Calculated properties

According to HSE06, Cs2HfO3 (Cmcm, orthorhombic) has a ΔH_f of -2.50 eV/atom. According to r2SCAN, HfNi6Si4(20-25) (R-3m, rhombohedral) has a surface energy γ of 2.01 J/m2. According to r²SCAN+rVV10, a neutral O vacancy defect (VO) in calcium orthotellurate (P2_1/c, monoclinic) (O-rich) has a defect formation enthalpy ΔH_f of 4.06 eV. At the r2SCAN level, NdMn2(0 1 0) (Ama2, orthorhombic) shows a r²SCAN ΔE_ads(O) of -2.78 eV, a r²SCAN ΔE_ads(N) of -2.05 eV and an E_ads(N) − E_ads(O) (r2SCAN) of 0.728 eV. At the r²SCAN+rVV10 level, the (210) surface of CaTlBi2 (P4/mmm) shows a surface energy γ of 0.55 J/m2. At the r2SCAN level, rubidium hexafluorogermanate(01-11) (P-3m1, trigonal) shows a surface energy γ of 0.22 J/m2. According to r²SCANh, Ba8Zn15GeO24 (Fmm2, orthorhombic) has a ΔH_f of -2.00 eV/atom. According to r²SCAN+rVV10, antimony tritelluride (C2/m, monoclinic) has a density of 6.26 g/cm^3, an E_hull (compound itself excluded from the hull) of 35 meV per atom and a cohesive energy of the solid of 2.71 eV/atom. Measurements on Sb2Te3 (R-3m) find a cohesive energy of 2.53 eV per atom (heats of formation). Measurements on Sb2Te3 (rhombohedral, R-3m) find a density of 6.5 g/cm³. According to HSE06, Cu24Ti3Mo4TcSe32 (I-42m, tetragonal) has a theoretical bandgap of 0.00 eV. At the BEEF-vdW, on RPBE's structures level, Mo2As3P(2 0 -1) (Cm, monoclinic) shows an adsorption energy ΔE_N calculated with the BEEF-vdW functional of 0.43 eV. At the r2SCAN level, calcium titanium silicate (C2/c, monoclinic) shows a theoretical bandgap of 3.47 eV. According to r2SCAN, Cu8Al (I4/mmm) has a magnetic moment of 0.00 μB/atom. At the HSE06 level, La3AlO6 (Cmc2_1, orthorhombic) shows a theoretical direct gap E_g^dir of 5.89 eV, a density of 5.79 g/cm^3 and an E_hull (compound itself excluded from the hull) of 20 meV per atom. According to r²SCAN+rVV10, wurtzite lithium bromide(10-10) has a semilocal electron affinity χ = E_vac − E_C of 1.87 eV and a depth of the valence band maximum below the vacuum level in semilocal DFT of 7.46 eV. At the r²SCAN+rVV10 level, La3HgBr3 (Pm-3m) shows a ΔH_f of -1.53 eV/atom. At the a search for hops corrected in HSE06 (with a learned potential, which alone relaxed some or all structures) level, dolomite-type CaSn(BO3)2 (ion: H, by: interstitial, directions: 3) shows a 3D migration barrier of interstitial H (HSE06) of 0.936 eV.